First-principles data

1. Ba4Pd11Cd2 (R-3m): DFT (r2SCAN) volumetric mass density 8.70 g/cm^3, E$_{coh}$ 3.76 eV per atom, density of states at the Fermi level 0.355 per eV per atom
2. PtMgSi (Pnma): DFT (r2SCAN) formation energy per atom -0.8 eV per atom
3. Ge: germanium with 1 F and 1 Ge added, in charge state +1, structure fe024a: DFT (r2SCAN) net change in energy since the start -0.25 eV
4. Rh-covered Ru(0001) held at 100 °C under 100 Pa: RPBE minimum exchange energy with the second layer 0.43 eV, barrier for the reaction of atomic oxygen with atomic hydrogen 1.18 eV, activation energy for OH + H 0.83 eV
5. Nb3P4S3 (Im-3m), (211) surface: DFT (r2SCAN) vacuum work function 5.2 eV
6. Ru: the Ru(0001) surface with 3 N and 2 H added, structure eebe3c: DFT (r2SCAN) net change in energy since the start -1.43 eV
7. ZrSiS (P4/nmm): DFT (r2SCAN) volumetric mass density 4.90 g/cm^3, energy above the lowest-energy combination of other phases -101 meV atom⁻¹, E$_{coh}$ 5.79 eV per atom, density of states at the Fermi level 0.12 per eV per atom [experiment: density 4.91 g/cm³ (tetragonal, directly measured density)]
8. AuCu I: DFT (r2SCAN) volumetric mass density 14.89 g/cm^3, energy above the lowest-energy combination of other phases -7 meV atom⁻¹, E$_{coh}$ 3.71 eV per atom, density of states at the Fermi level 0.28 per eV per atom [experiment: AuCu (tetra-auricupride, P4/mmm): density 15.03 g/cm³]